Computed values

Calculations on rhombohedral ordered CdSe0.5Te0.5 (space group R3m, #160) with AM05 yield a V/N of 32 Å^3/atom.